{"formula": "pristine Cu2O(111)", "case": "surface Cu atom (bonded to O, and to O of the adsorbate; 0.6 Å below the adsorbate-free surface's top heavy atom) beside reacted CF3COOH (split into C2F3O2 (on Cu) and H (on O)), 0.81 nm⁻² coverage", "xc": "r2SCAN ΔSCF on r2SCAN+rVV10 geometries", "remark": "its lab check passed, but had no case like this; another termination may be more stable; the surface is metastable, as it has a lower form; includes a rearrangement of the slab; other products may be lower; less sure for a transition metal in a compound", "Cu 2p3/2 binding energy shift relative to the substrate peak [eV]": 0.19, "ΔBE_initial(Cu 2p3/2) vs. substrate peak [eV]": -0.13, "final-state contribution to the Cu 2p3/2 core-level shift relative to the substrate peak [eV]": 0.32}